Formula  Symmetry  System  Theory  Result
CsCl-type PdYb  -  neutral Va_Yb defect, 32-site supercell, μ_Pd at the Pd-rich limit  SevenNet-0 (machine-learned potential)  defect formation energy 0.35 eV
TlAsTe2  R3m  (11-20) surface, 10.4 Å film  HSE06  ionization potential 4.90 eV
cubic Ba2OsH6 (barium osmium hydride)  Fm-3m  (111) slab, 18.4-Å-thick slab  HSE06  ionization potential 3.25 eV
tetragonal CHf2N3Nb2  P4/mmm  -  r2SCAN+SOC  density of states within about 0.4 eV of the Fermi level 0.402 states/eV per atom